Q: What does PBEsol give for Sn3PbO8 (space group Pm)?
A: The volume is 12.1 Å³ per atom.

Task: estimate the PBEsol result for Zn substituting for Pt (site 2 of 2) in Pt3Si (space group Pnma) (1 in 24).
Answer: density of states within about 0.4 eV of the Fermi level 0.317 states/eV per atom